Computed values

ThFe2B2 (I4/mmm), NM calculation by DFT (r2SCAN) -> formation energy -0.25 eV per atom